Calculated properties

Task: estimate the r2SCAN ΔSCF on r2SCAN+rVV10 geometries result for a surface W atom (bonded to H and 10 W, and to C of the adsorbate; level with the adsorbate-free surface's top heavy atom; one of 3 alike) beside the adsorbed product of the step C5H5* → C5H4* + H* (earlier: Cp is adsorbed alone) on bare W(110) surface (coverage 0.88 per nm²) (remark: its lab check passed, but had no case like this; the product may have lower forms).
Answer: E_B(W 4f7/2) (E_F = 0, calibrated to one experimental line) 31.16 eV, W 4f7/2 core-level shift with respect to the substrate line -0.23 eV, W 4f7/2 core-level shift excluding final-state screening, relative to the same line of the substrate -0.03 eV and W 4f7/2 core-level shift from the substrate line (final-state part only) -0.20 eV

Task: estimate the r2SCAN+rVV10 result for the reaction Si-H + HBr → Si-Br + H2 of one molecule with one Si-H bond in hydrogenated amorphous silicon, with 10% H (modelled as H12Si108) (at one 1.49 Å bond picked for a low transition state, with the attacked Si bonded to H at 1.49, Si at 2.32, Si at 2.32 and Si at 2.35 Å, and the leaving H to 1 Si, before the molecule comes) (remark: a learned potential made the glass).
Answer: atoms-in-molecules (AIM) charge on the Si undergoing attack 0.60 e and QTAIM charge of the leaving H atom -0.63 e